Simulation summary

* hexagonal AgGaSc (space group #194), substitutional hafnium impurity at the scandium site (HfSc), substitution level 1/12: r²SCAN density of states within about 0.4 eV of the Fermi level 0.563 states/eV per atom
* monoclinic Ag$_2$HgS$_3$SiTe (space group #8), (010) surface plane, film 7.9 angstroms in thickness: PET-MAD-S 1.6 (machine-learned potential) surface energy 0.2 J/m²
* Zn2SiF8 (space group C2/m), (010) surface, 9.7 Å film: r²SCAN surface energy 0.6 J/m²
* orthorhombic FSeY (space group #62), neutral selenium vacancy (VSe), cell size N$_{atoms}$ = 24: GGA-PBEsol calculated widest gap near the Fermi level 1.581 eV, calculated gap between filled and empty levels 0.219 eV
* monoclinic Se$_8$SnTi$_2$Zr (space group #3): r2SCAN+D3(BJ) density 5.390 g/cm³, mean distance to the nearest neighbour 2.587 Å, lattice constant a 6.105 Å, lattice constant b 7.422 Å, lattice constant c 6.374 Å, β of the conventional cell 90.33 °
* monoclinic InMgN$_3$Si (space group #9): HSE calculated widest gap near the Fermi level 3.271 eV, calculated gap between filled and empty levels 3.271 eV
* orthorhombic BiO$_4$P (space group #63), (100) surface plane, film 10.5 angstroms in thickness: r2SCAN+D3(BJ)-ATM electron affinity 3.9 eV
* tetragonal Al$_4$CoRh$_3$ (space group #123), neutral aluminum vacancy (VAl) (8-fold site), vs. pure elements, 32 atoms/cell: r²SCAN formation energy 2.9 eV
* rhombohedral Al$_5$As$_5$InP (space group #146): PET-OMAD-S+D3(BJ) (machine-learned potential) formation energy -0.3 eV per atom
* monoclinic NiO$_3$Si (space group #15): HSE volume 11 Å³ per atom
* monoclinic N$_6$Y$_5$Zr (space group #12): r²SCAN density of states within about 0.4 eV of the Fermi level 0.125 states/eV per atom
* triclinic AgBaF$_5$ (space group #2), (001) surface plane, film 7.6 angstroms in thickness: AM05 (remark: doubtful: it includes the strain energy of another functional's geometry) surface energy 0.2 J/m²
* monoclinic NbTe$_6$Ti$_2$ (space group #12): BEEF-vdW volume 29 Å³ per atom
* hexagonal Mg$_4$Zn$_3$ (space group #191), neutral magnesium vacancy (VMg) (14-fold site), cell size N$_{atoms}$ = 42: r²SCAN mean outward shift of the defect site's first shell of neighbours -0.047 Å, largest shift of a host atom 0.220 Å
* monoclinic AsSb$_3$Te$_3$ (space group #12), neutral antisite antimony on the arsenic sublattice (SbAs), cell size N$_{atoms}$ = 42: TM density of states within about 0.4 eV of the Fermi level 0.193 states/eV per atom
* cubic AuZn (space group #198), neutral hydrogen at an interstitial site ($\mathrm{H_{i}}$), cell size N$_{atoms}$ = 32: WC density of states within about 0.4 eV of the Fermi level 0.204 states/eV per atom
* AlB2-type B$_2$Ta, substitutional cerium impurity at the tantalum site (CeTa), 25% Ce-doped: HSE density of states within about 0.4 eV of the Fermi level 0.308 states/eV per atom
* rhombohedral AsBi$_2$Se (space group #166), neutral bismuth vacancy (VBi), vs. pure elements, 28 atoms/cell: HSE (remark: doubtful: it includes the strain energy of another functional's geometry) formation energy -0.7 eV
* hexagonal Sn$_4$Zr$_5$ (space group #193), substitutional lead impurity at the tin site (PbSn) (8-fold site), 12.5% Pb-doped: optB88-vdW density of states within about 0.4 eV of the Fermi level 0.620 states/eV per atom
* cubic AlCuMnPt (space group #216): r²SCAN lowest optical phonon at the zone centre (negative if imaginary) 114.1 cm⁻¹
* tetragonal Ir$_2$La$_2$P$_3$Pt$_2$ (space group #119), (100) surface plane, film 4.1 angstroms in thickness: GGA-PBEsol work function 4.2 eV
* tetragonal Ag$_3$Cu$_2$ (space group #139), (110) surface plane, film 4.0 angstroms in thickness: r2SCAN+D4 work function 4.5 eV
* monoclinic AgBa$_2$LiPd$_2$Zn$_2$ (space group #6): r²SCAN density 6.166 g/cm³, mean distance to the nearest neighbour 2.758 Å, mean distance from Ag to its 6 nearest neighbours 2.755 Å, mean distance from Li to its 6 nearest neighbours 2.666 Å
* monoclinic Cd$_3$MgSeTe$_3$ (space group #6): HSE formation energy -0.7 eV per atom